{"compound": "aqueous-phase [Al(C10H13N2O8)(H2O)]", "system": "octahedral, singlet, ligand bound by 2 amine N and 3 carboxyl O, protonated at carboxyl O; ligand, in any protonation state: ethylenediaminetetraacetate", "method": "B3LYP-D4/C-PCM with no outer waters", "min. Al–O bond length (ligand carboxyl O) [Å]": 1.853, "maximum Al–O(carboxyl) bond distance [Å]": 1.871, "d_min(Al–Namine) [Å]": 2.059, "longest Al–N bond to the ligand's amino group [Å]": 2.198, "length of the Al–O(aqua) bond [Å]": 1.891}